Simulation summary

orthorhombic CaNb2O4 (Pbcm) was studied in DFT-HSE06, where its computed minimum direct energy gap equals 2.38 eV.